orthorhombic Li₂Te₂Zn [Fdd2], carriers: both
functional: DFT-HSE06
minimum vertical separation between the two highest valence bands near the VBM (HSE06): 0.05 eV
larger of the electron and hole density-of-states effective masses (HSE06): 0.64 m_0

hexagonal C₂MoSc [P6₃/mmc], (10-14) slab
functional: DFT-r2SCAN
surface energy per unit area: 2.2 J/m2

monoclinic AsS₃Sb [P2₁]
functional: r²SCAN+rVV10
volumetric mass density: 3.70 g/cm3
energy relative to the most stable decomposition products: 26 meV atom⁻¹
cohesive energy: 3.24 eV atom⁻¹
experimental value: AsS3Sb (getchellite, P21/c): density = 3.92 g/cm³ (measured specific gravity)

cubic AlO₄Ti₂ [Fd-3m]
functional: DFT-r2SCAN
maximum on-site magnetic moment: 0.69 Bohr magnetons
magnetic polarization J: 0.00 T
abs((N_↑ − N_↓)/(N_↑ + N_↓)) at EF: 0.00 %
energy gain of the FM state over the most stable alternative spin configuration: -40 meV per magnetic atom